First-principles data

[r2SCAN] tetragonal ordered ZnTe0.25Se0.5S0.25 in #121: no = 2.562, index of refraction for c-polarized light = 2.574
[r2SCAN] Bi3TaO7 in C2221: refractive index for polarisation parallel to the a-axis = 2.432, index of refraction for b-polarized light = 2.482, index of refraction for c-polarized light = 2.441